Calculations on BaSrTi2O6 in R3m with RPBE (remark: doubtful: it includes the strain energy of another functional's geometry) yield an enthalpy of mixing ΔH_mix from the R3m end members BaTiO3 and SrTiO3 of 8.365 meV/atom.